Computed values

omeiite (As2Os) by r2SCAN (remark: without LO-TO splitting) => highest zone-center phonon 323 cm-1
ordered In0.5Al0.5Bi in Amm2 by RPBE => volume 30 Å³/atom
CdF6RbV in Imma by r2SCAN => magnetic moment 0.0 μB/atom
ZrTi5N4O6 in Cm by PBE => formation energy -2.3 eV/atom
rutile HfO2 in P42/mnm by HSE06@PBE => calculated smallest direct gap 5.847 eV [expt.: HfO2 (phase not stated): smallest direct gap 5.9 eV]
GeNi in Pm-3m by PBE => density of states within about 0.2 eV of the Fermi level 0.535 states/eV per atom, mean Fermi velocity 6.282 10⁵ m/s
O3RuSr in C2/m, ε_biax = -1% in the (100) plane by MACE-MPA-0 (machine-learned potential) => energy relative to the unstrained cell 0.542 meV/atom, mean in-plane stress, positive in tension -0.663 GPa
ordered W0.5Mo0.5Se0.5S0.5Te in P3m1 by PBEsol => calculated band gap 0.5 eV
Pb2SSe in R-3m by CHGNet 0.3.0 (machine-learned potential) => volume 29 Å³/atom
GeTiO3, sheet by PBEsol+U (remark: doubtful) => electron effective mass 6.94 m_e
Si4VW in C2/m, uniaxial strain ε = +2% along [010] by r2SCAN => longest distance from W to its first shell of neighbours 2.619 Å, mean transverse strain -0.545 %
HLi4P in I41/a by PBE => electron effective mass 0.35 m_e
AgOsCa2O6 in Fm-3m by PBE => volume 14 Å³/atom
CrMoN4W2 in P-3m1, uniaxial strain ε = -1% along [0001] by SevenNet-0 (machine-learned potential) => volume 10 Å³/atom
MoRu6Si6 in P6/mmm, using the Co6MoSi6 cell parameters by PBEsol (remark: doubtful: the average over energy may be far from the value at the Fermi level itself, and can even change the other way) => density of states within about 0.4 eV of the Fermi level 0.640 states/eV per atom
Al10MoNi in P312 by LDA => density of states within about 0.4 eV of the Fermi level 0.501 states/eV per atom
BiO3Sc in Pm-3m, under 5 GPa by HSEsol => calculated smallest direct gap 2.217 eV
HgK6Te4 in P63mc by PBE+D3(BJ) (remark: doubtful: it includes the strain energy of another functional's geometry) => formation energy -0.9 eV/atom
ordered In0.5Al0.5P0.5Sb0.5 in Pmm2, uniaxial strain ε = -3% along [001] by PBEsol (remark: without LO-TO splitting) => highest zone-center phonon 369 cm-1
Pb3CdSSe3 in R3m, +1% biaxial strain in the (0001) plane by PET-OMAD-S (machine-learned potential) => volume 26 Å³/atom
O6RuSr2Zr in I4/m, uniaxial strain ε = +1.2% along [100] by PBEsol => magnetic moment 0.2 μB/atom
C4Hf3Nb3 in P3m1, using the Ti3Nb3C4 cell parameters by LDA => mean distance to the nearest neighbour 2.127 Å, mean distance from the Hf site to its first shell of neighbours 2.176 Å
MoO9Te2 in Cmmm by PBE => volume 15 Å³/atom
ordered Ge0.5Si0.5O2 in Cmmm, uniaxial strain ε = -2% along [001] by PET-OMat-S (machine-learned potential) (remark: without LO-TO splitting) => highest zone-center phonon 847 cm-1